compound; symmetry; method; result
Rb2NaHoF6; I4/m; r2SCAN; "shortest Ho–F bond length 2.15 Å; shortest Na–F bond length 2.27 Å; shortest Rb–F bond length 2.96 Å"
triclinic Li4MoO5; No. 2; r2SCAN; "shortest Mo–O bond length 1.81 Å; shortest Li–O bond length 2.00 Å"
orthorhombic Ba2NbO3N; No. 63; r2SCAN; "shortest Nb–N bond length 1.98 Å; shortest Nb–O bond length 2.03 Å; shortest Ba–O bond length 2.73 Å"
orthorhombic CsPd2F5; No. 74; r2SCAN; "shortest Pd–F bond length 1.97 Å; shortest Cs–F bond length 3.02 Å"
HfCl4; P2/c; r2SCAN+rVV10; shortest Hf–Cl bond length 2.31 Å
orthorhombic Ba4SrS5; No. 71; r2SCAN+rVV10; "shortest Sr–S bond length 3.07 Å; shortest Ba–S bond length 3.14 Å"
Sm2O2Se; P-3m1; r2SCAN; "shortest Sm–O bond length 2.33 Å; shortest Sm–Se bond length 3.03 Å"
triclinic Bi2O2(SO3); No. 1; r2SCAN; "shortest S–O bond length 1.50 Å; shortest Bi–O bond length 2.16 Å"
La2Ga4O9; Pbam; r2SCAN; "shortest Ga–O bond length 1.80 Å; shortest La–O bond length 2.34 Å"
GdNiO3; Pnma; r2SCAN+U; "shortest Ni–O bond length 1.94 Å; shortest Gd–O bond length 2.29 Å"
1T-NbTe2; P-3m1; r2SCAN+rVV10; shortest Nb–Te bond length 2.80 Å
rhombohedral barium carbonate; No. 160; r2SCAN; "shortest C–O bond length 1.29 Å; shortest Ba–O bond length 2.74 Å"
monoclinic MnV2Se4; No. 12; r2SCAN; "shortest V–Se bond length 2.47 Å; shortest Mn–Se bond length 2.64 Å"
rhombohedral InAl(BO3)2; No. 148; r2SCAN; "shortest B–O bond length 1.38 Å; shortest Al–O bond length 1.91 Å; shortest In–O bond length 2.19 Å"
orthorhombic strontium thioaluminate; No. 70; r2SCAN; "shortest Al–S bond length 2.24 Å; shortest Sr–S bond length 3.11 Å"
bertrandite (Be4Si2O7(OH)2); -; r2SCAN; "shortest H–O bond length 0.97 Å; shortest Si–O bond length 1.61 Å; shortest Be–O bond length 1.62 Å"
CuInGeSe4; I-4; r2SCAN+rVV10; "shortest Ge–Se bond length 2.38 Å; shortest Cu–Se bond length 2.40 Å; shortest In–Se bond length 2.60 Å"
orthorhombic RhPS; No. 29; r2SCAN; "shortest P–S bond length 2.16 Å; shortest Rh–P bond length 2.33 Å"
Hf2CP; P63/mmc; r2SCAN; "shortest Hf–C bond length 2.34 Å; shortest Hf–P bond length 2.63 Å"
hexagonal La2Rh7; No. 194; r2SCAN; "dNN(Rh–Rh) 2.62 Å; shortest La–Rh bond length 3.04 Å"
BiInSe3; Cmc21; r2SCAN+rVV10; "shortest In–Se bond length 2.69 Å; shortest Bi–Se bond length 2.79 Å"
monoclinic Ag2PdF5; No. 15; r2SCAN; "shortest Pd–F bond length 1.96 Å; shortest Ag–F bond length 2.38 Å"
kesterite-type copper zinc silicon selenide; -; r2SCAN; "shortest Si–Se bond length 2.31 Å; shortest Cu–Se bond length 2.40 Å; shortest Zn–Se bond length 2.45 Å"
monoclinic KYW; No. 15; r2SCAN; "shortest W–O bond length 1.78 Å; shortest Y–O bond length 2.27 Å; shortest K–O bond length 2.79 Å"